Simulation summary

[PET-OMat-S (machine-learned potential)] cubic HfIrCoAl intermetallic (No. 216): G_Hill = 64.54 GPa, polycrystalline Young's modulus (Hill) = 173.7 GPa, elastic constant C11 = 238.8 GPa, elastic constant C12 = 162.4 GPa, elastic constant C44 = 91.72 GPa, VRH Poisson's ratio = 0.346
[MACE-MPA-0 (machine-learned potential)] filled skutterudite Fe4P12Y: G_Hill = 113.7 GPa, polycrystalline Young's modulus (Hill) = 281.2 GPa, elastic constant C11 = 357.1 GPa, elastic constant C12 = 88.34 GPa, elastic constant C44 = 101.7 GPa, VRH Poisson's ratio = 0.237